1. a single Mo adatom on Cu(100) with a quarter monolayer of Cl: r²SCAN+rVV10 (remark: the added element's arrangement is assumed) distance to the nearest Cl atom (at the easiest hop's saddle) 2.39 Å, height above the clean surface's outermost atom (at the easiest hop's saddle) 0.42 Å, Bader charge (at the easiest hop's saddle) 1.17 e, magnitude of its Hirshfeld spin moment (at the easiest hop's saddle) 2.61 μB